With r²SCAN, we obtain for Mg6Pt2Ag [No. 164] a L* value of 84, an a* coordinate in CIELAB color space of -1, a b* of 1 and a CIE 1976 a,b chroma of 1.
With r²SCAN, we obtain for CaMg2Ru [No. 63] a L* value of 81, an a* coordinate in CIELAB color space of -1, a b* of -1 and a CIE 1976 a,b chroma of 1.
With r²SCAN, we obtain for Y2Ag3Si [No. 69] a L* value of 78, an a* coordinate in CIELAB color space of -2, a b* of 16 and a CIE 1976 a,b chroma of 16.
Calculations on HoMn2 [Fd-3m] with r²SCAN yield a L* value of 75, an a* coordinate in CIELAB color space of 3, a b* of 1 and a CIE 1976 a,b chroma of 3.
With r²SCAN, we obtain for ScNbMo14 [No. 65] a L* value of 82, an a* coordinate in CIELAB color space of 2, a b* of 1 and a CIE 1976 a,b chroma of 2.
Calculations on Sc4Ge2O [No. 139] with r²SCAN yield a L* value of 73, an a* coordinate in CIELAB color space of -3, a b* of 4 and a CIE 1976 a,b chroma of 5.
With r²SCAN+rVV10, we obtain for IrBi2 [No. 14] a L* value of 78, an a* coordinate in CIELAB color space of 0.00, a b* of -2 and a CIE 1976 a,b chroma of 2.
Calculations on La5Pd2Al [No. 140] with r²SCAN yield a L* value of 83, an a* coordinate in CIELAB color space of -2, a b* of 8 and a CIE 1976 a,b chroma of 8.